1. InGaAlAs3 (P63mc): HSE06@PBE computed E_g (direct) 0.829 eV